Simulation summary

Compound	Space group	System	Theory	Remark	Result	experiment
HfPdSi	Pnma	Al substituting for Si, 1 in 8	PBE	-	lattice parameter along the a axis 6.617 Å; b-axis length 3.893 Å; length of lattice vector c 7.635 Å; average bond length at the dopant site (9 nearest neighbors) 2.699 Å; ΔV/V (per-atom volumes) 0.825 %	-
triclinic In4B2As3P3	P1	-	PET-OMAD-S (machine-learned potential)	-	shear modulus (VRH average) 40.10 GPa; Hill Young's modulus EH 102.3 GPa; frequency of the highest optical mode at Γ in the computed cell 695.8 cm-1; energy of mixing ΔE_mix (reference states: In2BAs3 and In2BP3, both in space group Imm2) -19.41 meV atom⁻¹	-
Ga2Al2P3N	Fmm2	-	PET-OMat-S (machine-learned potential)	-	shear modulus (VRH average) 54.91 GPa; Hill Young's modulus EH 137.6 GPa; frequency of the highest optical mode at Γ in the computed cell 593.5 cm-1; energy of mixing ΔE_mix (reference states: GaAlP2 and GaAlN2, both in space group P-4m2) 102.1 meV atom⁻¹	-
B2 CoFe	Pm-3m	-	PBEsol	-	largest atomic spin magnetic moment 2.704 Bohr magnetons	ordered moment 2.8 μB (for Fe, ordered alloy, approximate, neutron diffraction and magnetization)
monoclinic Cd2P3I(001) surface	C2/c	11.1 Å slab	PBEsol	-	EA 4.90 eV	-
tetragonal CdZnHg2Te4	I-42m	-	PBE	doubtful	shear modulus (VRH average) 12.88 GPa; Hill Young's modulus EH 34.54 GPa; Voigt-Reuss-Hill Poisson ratio ν_VRH 0.341; longitudinal sound velocity vl (polycrystalline) 2.857 km s⁻¹; aggregate shear-wave velocity VS 1.402 km s⁻¹; θD from elastic constants 144.0 K	-
tetragonal AlLaGe	I4_1md	neutral vacant germanium site, 30-atom supercell	PBEsol	-	DOS within ~0.4 eV of EF 0.406 states/eV per atom	-
orthorhombic Al3As2Sb(010) surface	Imm2	18.8 Å slab	PET-OMAD-S (machine-learned potential)	-	surface energy per unit area 0.79 J m-2	-
zinc-blende ZnSe	F-43m	(110) surface, 18.3 Å film	PBE	-	mean NN distance 2.454 Å; separation of the film's two opposite outermost atomic planes 16.54 Å; min. internuclear distance 2.413 Å	-
trigonal GeSc2Sb2Te7	P3m1	-	rVV10	-	computed widest DOS gap near the Fermi level EF 0.461 eV; computed ε(lowest unoccupied) − ε(highest occupied) 0.461 eV	-
cubic MoNa2O4	-	neutral vacant molybdenum site, 28-atom supercell	r2SCAN	-	net spin magnetization integrated over the cell 6 Bohr magnetons; largest atomic spin magnetic moment 1.372 Bohr magnetons	-
In3AlB2N6	P31m	-	PBE	doubtful	direction-averaged optical dielectric constant 7.948; static refractive index n(0) averaged over directions 2.819	-
anti-ThCr2Si2-type Ce2BiO2	I4/mmm	(101) surface, 3.9 Å film	PBE	-	DOS within ~0.2 eV of EF 1.891 states/eV per atom; electron spin polarization in an energy window around EF 89.63 %; largest atomic spin magnetic moment 0.636 Bohr magnetons	-
GaIn5Se6	-	free-standing 2D crystal	PBE0@PBE	doubtful	EA 3.72 eV	-
monoclinic Sn2TiSe6	C2/m	-	LDA	doubtful: it includes the strain energy of another functional's geometry	formation energy -0.59 eV/atom	-
rocksalt ZrN	-	substitutional hafnium on the zirconium site, 1 in every 16 substituted	LDA	-	DOS within ~0.4 eV of EF 0.309 states/eV per atom	-
SnP	I4mm	(100) surface, 7.7 Å film	PBE	-	WF 4.59 eV	-
LuThAl6	P-6m2	neutral Lu-on-Al antisite (12-fold site), 24-atom cell	PBEsol	-	DOS within ~0.4 eV of EF 0.434 states/eV per atom	-
calcite-type InBO3	-	substitutional fluorine on the oxygen site, 1 in every 24 substituted	r2SCAN	-	lattice parameter along the a axis 4.874 Å; length of lattice vector c 15.69 Å; average nearest-neighbor distance at the doped site 1.438 Å; ΔV/V (per-atom volumes) 2.586 %	-
monoclinic Sn2Ge2SSe3	Pm	neutral vacant selenium site (site 4 of 6), 32-atom supercell, elemental reference states	SCAN	doubtful: it includes the strain energy of another functional's geometry	formation energy E_f 2.14 eV	-
cubic ordered In0.75Ga0.25As	P-43m	neutral vacant indium site, 32-atom supercell, elemental reference states	PBE	-	formation energy E_f 3.21 eV	-
kappa-W4Hf9S	-	neutral sulfur interstitial, 28-atom supercell, elemental reference states	PET-OMAD-S (machine-learned potential)	-	formation energy E_f -2.74 eV	-
ZrSiC2	R3m	neutral Si vacancy, 28-atom cell, from the pure elements	LAK	doubtful: it includes the strain energy of another functional's geometry	formation energy E_f 6.47 eV	-
monoclinic Pd2Ni3Co2Fe	Pm	-	vdW-DF-cx	-	computed bandgap 0.00 eV	-